r2SCAN run on Mo (Im-3m, #229), Cu_Mo–S_Mo defect pair, 108-site supercell, 4.59 Å apart, on lattice sites 4.46 Å apart, sharing 2 host neighbours finished: change in total relaxation volume on association of the two defects = -0.2 Å^3, maximum host-atom displacement = 0.06 Å, net Bader charge of copper = -0.38 e, nearest Cu–Mo separation = 2.74 Å, displacement of Cu from the ideal lattice site = 0.02 Å, net Bader charge of sulfur = -1.04 e
r2SCAN run on AlRu (Pm-3m, #221), substitutional-interstitial Ti-N pair (Ti on the Al site), CsCl type structure, 108-site supercell, 4.51 Å apart, sharing 1 host neighbour, N beside 2 Al and 4 Ru finished: change in total relaxation volume on association of the two defects = 0.1 Å^3, maximum host-atom displacement = 0.33 Å, net Bader charge of titanium = 1.46 e, nearest Ti–Ru separation = 2.59 Å, displacement of Ti from the ideal lattice site = 0.01 Å, net Bader charge of nitrogen = -1.69 e
r2SCAN run on Nb (Im-3m, #229), H-O interstitial pair, 108-site supercell, 2.59 Å apart, sharing 2 host neighbours, H beside 4 Nb, O beside 6 Nb finished: change in total relaxation volume on association of the two defects = 0.1 Å^3, maximum host-atom displacement = 0.40 Å, net Bader charge of hydrogen = -0.67 e, nearest H–Nb separation = 1.92 Å, net Bader charge of oxygen = -1.37 e, nearest O–Nb separation = 2.05 Å
r2SCAN run on Ru (P63/mmc, #194), F(off-centre, vacant Ru site)–S(Ru site) pair, 96-site supercell, 2.58 Å apart, on lattice sites 2.65 Å apart, sharing no host neighbours, F beside 2 Ru finished: change in total relaxation volume on association of the two defects = -0.1 Å^3, maximum host-atom displacement = 0.07 Å, net Bader charge of fluorine = -0.68 e, nearest F–Ru separation = 2.09 Å, displacement of F from the ideal lattice site = 0.83 Å, net Bader charge of sulfur = -0.51 e
r2SCAN run on AlNi (Pm-3m, #221), silicon–oxygen pair, where silicon replaces aluminum and oxygen is displaced from the center of a vacant nickel site,, CsCl type structure, 108-site supercell, 3.29 Å apart, on lattice sites 2.48 Å apart, sharing no host neighbours, O beside 4 Al and 1 Ni finished: change in total relaxation volume on association of the two defects = -0.1 Å^3, maximum host-atom displacement = 0.29 Å, net Bader charge of silicon = -0.01 e, nearest Si–Ni separation = 2.39 Å, displacement of Si from the ideal lattice site = 0.01 Å, net Bader charge of oxygen = -1.71 e
r2SCAN run on NiSi (Pnma, #62), defect pair of arsenic and off-center fluorine, each replacing one silicon atom,, MnP type structure, 96-site supercell, 2.76 Å apart, on lattice sites 3.16 Å apart, sharing 2 host neighbours, F beside 3 Ni finished: change in total relaxation volume on association of the two defects = -0.6 Å^3, maximum host-atom displacement = 0.13 Å, net Bader charge of arsenic = -0.10 e, nearest As–Ni separation = 2.28 Å, displacement of As from the ideal lattice site = 0.03 Å, net Bader charge of fluorine = -0.75 e
r2SCAN run on Al2Cu (I4/mcm, #140), substitutional-interstitial Mn-O pair (Mn on the Cu site), θ phase structure, 96-site supercell, 5.69 Å apart, sharing no host neighbours, O beside 4 Al finished: change in total relaxation volume on association of the two defects = 0.2 Å^3, maximum host-atom displacement = 0.23 Å, net Bader charge of manganese = -1.89 e, nearest Mn–Cu separation = 2.41 Å, displacement of Mn from the ideal lattice site = 0.03 Å, net Bader charge of oxygen = -1.83 e
r2SCAN run on Cu (Fm-3m, #225), substitutional-interstitial Co-C pair (Co on the Cu site), 108-site supercell, 4.03 Å apart, sharing 1 host neighbour, C beside 6 Cu finished: change in total relaxation volume on association of the two defects = -0.1 Å^3, maximum host-atom displacement = 0.12 Å, net Bader charge of cobalt = 0.19 e, nearest Co–Cu separation = 2.48 Å, displacement of Co from the ideal lattice site = 0.03 Å, net Bader charge of carbon = -0.93 e